Calculated properties

Crystal; Space group; Method; Formation energy per atom [eV per atom]
NaGe2N3; Cmc2_1; HSE06+D3; -0.37
Be16Si15CAs32; I-4; r2SCANh; -0.26
sodium lithium cadmium oxide (NaLiCdO2); P3m1; r²SCAN; -1.47
sodium tantalum oxide (NaTa3O8); C2/c; r²SCAN; -3.02
TiSnO4; Cmmm; HSE06; -2.41
Gd6Cs2N2Te7; C2/m; r2SCAN+rVV10; -1.73
half-Heusler BiNiTb; -; r²SCAN; -0.78
Ni3Fe2(SeO3)6·2H2O; P-1; r2SCAN+U+rVV10; -1.13